DFT results

crystal, system, method, remark, Arrhenius activation energy of molecular desorption (250 °C) [eV], log10 of the rate constant of molecular desorption in s⁻¹ (150 °C), log10 of the rate constant of molecular desorption in s⁻¹ (250 °C), log10 of the rate constant of molecular desorption in s⁻¹ (350 °C)
surface-chlorinated (-111)-oriented monoclinic HfO₂ carrying 2.3 terminally bound and 6.9 bridge-bonded Cl per nm², "(cyclopentadienyl)tris(dimethylamido)hafnium adsorbed, supercell area of 1.31 nm²", transition-state theory on HSE06-D3(BJ)//r2SCAN+rVV10, not checked against measurements; includes the strain of a crowded layer, 0.82, 9.2, 11.0, 12.3